Simulation summary

With r2SCAN+rVV10, we obtain for CF2 on pristine freestanding graphene (coverage 0.77 per nm², intact) a shortest nonbonded distance from adsorbate C to surface C of 2.97 Å and a largest change in C-F bond length on adsorption of 0.004 Å.